{"formula": "otherwise bare β2(2×4)-reconstructed InAs(001) surface", "case": "reaction C2H5* → C2H5(g) (desorption of a radical) at a surface In atom at the trench's edge, nothing adsorbed on one neighboring As, simulation cell of 2.96 nm²", "xc": "RPBE//r2SCAN+rVV10", "remark": "not checked against measurements", "reaction energy for desorption [eV]": 0.66}